Computed values

intermetallic Mg3HfIn4 (#12), Zn dopant on an In site (Zn_In), 1 out of 16; GGA-PBEsol; substitutional energy: 0.07 eV